Computed values

Calculations on Ba2TaSnO6 (space group P4/mmm) with HSE03 yield a computed band gap of 0.00 eV.
Calculations on Al4RhLaSi2 (space group P4/mmm) (at the lattice parameters of SrRhAl4Si2) with r²SCAN yield a DOS near E_F (about ±0.2 eV) of 0.286 states/eV per atom.
With HSE06, we obtain for KClF (space group I4/mmm) a ΔE_f of -1.88 eV atom⁻¹.
With SevenNet-0 (machine-learned potential), we obtain for LiKTe (space group P-6m2) a lowest zone-centre optic mode frequency (negative when imaginary) of 79.27 1/cm.
Calculations on Mg2LaCuP3 (space group P63/mmc) with r²SCAN yield a lowest zone-centre optic mode frequency (negative when imaginary) of 23.83 1/cm.
Calculations on InCuMg2Se4 (space group I-42m) with r²SCAN yield a computed band gap of 1.11 eV.
Calculations on ZnBa2AsP (space group Ima2) with DD-RSH-CAM yield a computed band gap of 1.36 eV.
With GGA-PBEsol, we obtain for AuLiC2 (space group P-6m2) a low-frequency dielectric constant of 8.4.
With r²SCAN, we obtain for Ag3Si (space group C2/m) a ΔE_f of 0.23 eV atom⁻¹.
With GGA-PBEsol, we obtain for Cu3Au-type Pt3V (uniaxially strained by -3% along [001]) a lowest zone-centre optic mode frequency (negative when imaginary) of 105.7 1/cm.
Calculations on pyrite-type SiN2 (+1.5% axial strain along [110] at fixed cross-section) with r²SCAN yield a total energy per atom referenced to zero strain of 4.288 meV atom⁻¹ and a σ_uniaxial (tensile > 0) of 12.36 GPa.
With r²SCAN, we obtain for Cu2HgSiSe4 (space group I-42m) (-4.5% biaxial strain in the (001) plane, other dimensions held) a computed direct gap E_g,dir of 0.655 eV.
With PET-OMat-S (machine-learned potential), we obtain for Al4Ni5Ta (space group P4/mmm) a lowest zone-centre optic mode frequency (negative when imaginary) of 76.21 1/cm.
Calculations on CaSrO4 (space group C2) with rSCAN yield an electron effective mass m* of 1.18 m0.
With HSE06, we obtain for Ir3Nb (space group P6_3/mmc) a computed band gap of 0.00 eV.
Calculations on WRu3 (space group P63/mmc) with r²SCAN yield a DOS near E_F (about ±0.2 eV) of 0.980 states/eV per atom.
With PBEsol+U, we obtain for MnKCsF2Cl4 (space group I-4m2) an average volume per atom of 24.5 A^3/atom.
With GGA-PBEsol, we obtain for Mg5SSeTe3 (space group R3m) (-0.8% uniaxial strain along [0001]) an average volume per atom of 29.4 A^3/atom.
With HSE12s, we obtain for Nb5W (space group C2/m) a DOS near E_F (about ±0.2 eV) of 0.999 states/eV per atom.
Calculations on Zn2Cd3STe4 (space group Cm) (-3.6% (010) biaxial strain) with HSE06 yield an average volume per atom of 29.3 A^3/atom.
With r2SCAN+SOC, we obtain for ZnIrBa2N (space group P4/mmm) (uniaxially strained by -2% along [110]) an average volume per atom of 25.2 A^3/atom.
With GW (G0W0 from HSE06), we obtain for SiBr3 (space group R-3) (at 4 GPa) a computed direct gap E_g,dir of 6.548 eV.
With GGA-PBEsol, we obtain for Cr3VZr4Ge4 (space group C2/m) (remark: doubtful: two programs disagree under PBEsol) a maximum local spin moment of 1.062 Bohr magnetons.
With GGA-PBEsol, we obtain for Cs2SI4Br2 (space group I4/mmm) an elastic constant C44 of 7.72 GPa, a highest zone-center phonon frequency of the computed cell of 274.4 1/cm, a VRH Poisson's ratio of 0.284, a longitudinal wave velocity of the polycrystalline aggregate of 2.060 km/s, a transverse elastic wave velocity in the polycrystal of 1.131 km/s and a θ_D from the mean sound velocity of 112.3 K.